HSE06 gives P on N's site next to interstitial H in wurtzite GaN [P63mc] (charge 0, spin 1/2, about Cs symmetry, nucleus: Ga with 3 N at 1.92 to 1.94 Å, 1 H at 2.09 Å and 1 P at 2.24 Å, 2.09 Å from the atom with the most spin) (remark: this charge is never the stable one) a quadrupole coupling eQVzz/h of ⁶⁹Ga of 18.0 MHz, a field-gradient asymmetry η of 0.22, a net spin on the atom (in its Voronoi cell) of 0.039 electrons, a net s spin on the atom (in its PAW sphere) of 0.008 electrons, a net p spin on the atom (in its PAW sphere) of 0.015 electrons and a net d spin on the atom (in its PAW sphere) of 0.009 electrons.